Crystal & Symmetry & System & Functional & Remark & Cleavage energy [J/m²] \\
\hline
plutonium triiodide (PuI₃) & Cmcm, orthorhombic & two-dimensional (2D) nanosheet, 2 monolayers & rVV10 & - & 0.3 \\
Nb₂WMo₂S₁₀ & Cm, monoclinic & two-dimensional (2D) nanosheet, thickness 1 layer & rVV10 & - & 0.5 \\
SnMoS₃Se & C2/m, monoclinic & two-dimensional (2D) nanosheet, thickness 1 layer & r2SCAN+rVV10 & - & 0.3 \\
WReS₃Se & Cm, monoclinic & two-dimensional (2D) nanosheet, 2 monolayers & r2SCAN+D3(BJ) & - & 0.5 \\
ZrGeSeTe₃ & Cmc2₁, orthorhombic & two-dimensional (2D) nanosheet, thickness 1 layer & rVV10 & - & 0.4 \\
CuS2C2O6F6 & P-1 & sheet, 2 layers & r2SCAN+D3(BJ) & - & 0.1 \\
In₅GaTeSe₅ & Cm, monoclinic & two-dimensional (2D) nanosheet, thickness 1 layer & PET-MAD-S 1.6+D3(BJ) (machine-learned potential) & - & 0.3 \\
Sb2S2Te & R-3m & sheet, 2 layers & r2SCAN+D4 & - & 0.3 \\
MgMn₂Cl₆ & C2/m, monoclinic & two-dimensional (2D) nanosheet, thickness 1 layer & rVV10 & not the ground state & 0.2 \\
HfZrTiTe₆ & Cm, monoclinic & two-dimensional (2D) nanosheet, 2 monolayers & r2SCAN+D3(BJ) & - & 0.4 \\
GeSeTe & P2₁/m, monoclinic & two-dimensional (2D) nanosheet, thickness 1 layer & r2SCAN+rVV10 & - & 0.4 \\
NbSn₂S₆ & R3̄, rhombohedral & two-dimensional (2D) nanosheet, thickness 1 layer & rVV10 & - & 0.4 \\